DFT results

[r2SCAN+rVV10 + SOC] intralayer W interstitial in free-standing monolayer 2H-WSe2 (remark: such values missed their lab check): (2+/+) thermodynamic transition level above the valence band edge = -0.70 eV, (2+/+) thermodynamic transition level below the conduction band edge = 2.11 eV, (+2/+1) transition level referenced to vacuum = -5.79 eV
[r2SCAN+rVV10] substitutional Fe–S vacancy complex, with Fe at the W site, in freestanding monolayer 2H-WS2 (remark: such values missed their lab check): (+/0) thermodynamic transition level above the valence band edge = 0.14 eV, (+/0) thermodynamic transition level below the conduction band edge = 1.83 eV, (+1/0) transition level referenced to vacuum = -5.81 eV, (0/−) thermodynamic transition level above the valence band edge = 1.38 eV, (0/−) thermodynamic transition level below the conduction band edge = 0.59 eV, (0/-1) transition level referenced to vacuum = -4.57 eV